With r²SCAN+SOC, we obtain for the (110) surface of Ir2ZnGa in P4/mmm (8.5 Å film) a surface energy σ of 1.96 J m-2.
Calculations on a (110)-oriented Ir4 Nb3 Zn1 surface in P4/mmm (film 8.1 angstroms in thickness) with DFT (PBEsol) yield a surface energy σ of 2.83 J m-2.
With HSE03, we obtain for the (110) surface of Rh8Ni in I4/mmm (11.3 Å film) (remark: doubtful: it includes the strain energy of another functional's geometry) a surface energy σ of 2.52 J m-2.
Calculations on a (001)-oriented Np1 S2 surface in P4/nmm (film 7.5 angstroms in thickness) with PET-OMat-S (machine-learned potential) yield a surface energy σ of 0.52 J m-2.
With r²SCAN+rVV10, we obtain for the (001) surface of Bi2SSe2 in Pnma (5.8 Å film) a surface energy σ of 0.46 J m-2.
With r²SCAN+SOC, we obtain for a (11-20)-oriented Cu2 K1 Na1 Te2 surface in P-3m1 (film 6.6 angstroms in thickness) (remark: doubtful: it includes the strain energy of another functional's geometry) a surface energy σ of 0.43 J m-2.
Calculations on the (001) surface of orthorhombic CaZrO3 in Pnma (11.1 Å film) with r2SCAN meta-GGA yield a surface energy σ of 1.31 J m-2.
Calculations on a (11-20)-oriented Al2 Co1 Ti1 surface in R-3m (film 8.3 angstroms in thickness) with r2SCAN meta-GGA yield a surface energy σ of 1.51 J m-2.
Calculations on a (100)-oriented Ca1 In7 Pd2 surface in I4/mmm (film 4.6 angstroms in thickness) with HSE12 (remark: doubtful: it includes the strain energy of another functional's geometry) yield a surface energy σ of 0.78 J m-2.
Calculations on a (110)-oriented vacancy-ordered double perovskite rubidium hexabromopalladate surface (film 7.3 angstroms in thickness) with HSE06 hybrid DFT yield a surface energy σ of 0.08 J m-2.
With DFT-LDA, we obtain for a (11-20)-oriented Cu1 Ir1 Sr1 Zn1 surface in R3m (film 10.7 angstroms in thickness) (remark: doubtful: it includes the strain energy of another functional's geometry) a surface energy σ of 1.27 J m-2.
With HISS, we obtain for a (110)-oriented Cu1 Pt5 W4 surface in P4/mmm (film 7.7 angstroms in thickness) (remark: doubtful: it includes the strain energy of another functional's geometry) a surface energy σ of 2.86 J m-2.
Calculations on a (11-20)-oriented Cd1 Hg1 S1 Se1 surface in P3m1 (film 8.5 angstroms in thickness) with DFT-LDA yield a surface energy σ of 0.39 J m-2.
Calculations on a (311)-oriented platinum surface (film 5.9 angstroms in thickness) with r²SCAN+SOC (remark: doubtful: it includes the strain energy of another functional's geometry) yield a surface energy σ of 1.85 J m-2. Measurements on Pt (Fm-3m) find a mean surface energy of 2.28 J/m² (at the melting point).
With r²SCAN+D4, we obtain for a (0001)-oriented Au4 Zn1 surface in R-3m (film 11.4 angstroms in thickness) a surface energy σ of 1.00 J m-2.
With DFT-LDA, we obtain for a (11-20)-oriented Al4 As1 In1 Sb4 surface in R3m (film 6.5 angstroms in thickness) (remark: doubtful: it includes the strain energy of another functional's geometry) a surface energy σ of 0.68 J m-2.
With HSE06 hybrid DFT, we obtain for a (010)-oriented Be1 Cd1 Hg1 Te3 surface in Cm (film 10.9 angstroms in thickness) a surface energy σ of 0.18 J m-2.
With rev-vdW-DF2, we obtain for the (10-10) surface of Y4Ag2ZnAl in R-3m (5.8 Å film) (remark: doubtful: it includes the strain energy of another functional's geometry) a surface energy σ of 1.31 J m-2.
Calculations on a (100)-oriented Cu1 In1 Ni2 surface in I4/mmm (film 7.7 angstroms in thickness) with optB88-vdW yield a surface energy σ of 1.70 J m-2.
With r2SCAN meta-GGA, we obtain for a (100)-oriented Co2 Fe3 Mn1 surface in Cmmm (film 7.9 angstroms in thickness) a surface energy σ of 2.45 J m-2.
Calculations on a (110)-oriented Nb1 Pd1 Ti2 surface in P4/mmm (film 11.2 angstroms in thickness) with DFT-LDA (remark: doubtful: it includes the strain energy of another functional's geometry) yield a surface energy σ of 2.30 J m-2.
With r2SCAN meta-GGA, we obtain for a (100)-oriented Cd2 Se1 Te1 surface in Pmn2_1 (film 4.5 angstroms in thickness) a surface energy σ of 0.26 J m-2.
Calculations on a (100)-oriented F6 H1 Hg1 Li2 surface in C2/m (film 11.2 angstroms in thickness) with HSE03+SOC (remark: doubtful: it includes the strain energy of another functional's geometry) yield a surface energy σ of 0.14 J m-2.
With PET-OMAD-S+D3(BJ) (machine-learned potential), we obtain for a (11-20)-oriented Si1 Ti2 surface in P6_3/mmc (film 8.8 angstroms in thickness) a surface energy σ of 2.90 J m-2.